DFT results

| crystal | symmetry | case | functional | remark | result |
|---|---|---|---|---|---|
| ZrHf₂S₄Se₂ | - | ultrathin sheet | TM | - | VBM depth below vacuum 6.22 eV |
| Sn₃K₂Te₅(100) surface | C2/m | film 13.6 angstroms in thickness | LDA | - | EA 3.56 eV |
| AlAgNiTa | F4̄3m | Mn_Ni center, 1/8 substitution | MS2 | - | D(E) averaged from about 0.4 eV below to about 0.4 eV above EF 0.453 states/eV per atom; spin polarization ratio near the Fermi energy -1.11 %; net spin magnetisation per cell 1.072 Bohr magnetons; largest on-site spin moment 1.237 Bohr magnetons |
| AcCN2F | P21/m | (010) surface, 6.2 Å film | HSE06 | - | calculated smallest valence-to-conduction band gap at the same k-point 4.593 eV |
| CuPd₈Ge₂ | Immm | - | HSE06 | doubtful: it includes the strain energy of another functional's geometry | ΔEf -0.47 eV/atom |
| RhFeS₄(010) surface | P2₁/c | film 11.0 angstroms in thickness | r²SCAN+rVV10 | - | EA 4.78 eV |
| ordered Sc₀.₇₅Al₀.₂₅N | Pmmm | In_Sc center (site 2 of 2), 1/12 substitution | HSE06 | - | calculated maximum bandgap in the neighbourhood of the Fermi energy 1.704 eV; calculated ε(lowest unoccupied) − ε(highest occupied) 1.704 eV |
| GeSi₇C₇Sn | P3m1 | In_Si center (site 4 of 7), 1/21 substitution | LDA | - | D(E) averaged from about 0.4 eV below to about 0.4 eV above EF 0.076 states/eV per atom |
| W₃Li₄Na₂O₁₂ | P1̄ | - | evGW@r²SCAN | doubtful: the k-mesh, or the interpolation on it, may be too coarse | calculated band gap 7.84 eV |
| ScO2 | C2/m | - | DD-r²SCANH | - | calculated maximum bandgap in the neighbourhood of the Fermi energy 6.150 eV; calculated ε(lowest unoccupied) − ε(highest occupied) 6.150 eV |
| Li2SiO3 | Cmc21 | - | HSE06@PBE | - | calculated maximum bandgap in the neighbourhood of the Fermi energy 7.178 eV; calculated ε(lowest unoccupied) − ε(highest occupied) 7.178 eV |
| Nb₄InC₂Bi | P6̄m2 | - | PBEsol | without LO-TO splitting | highest optical phonon frequency at Γ 637 1/cm |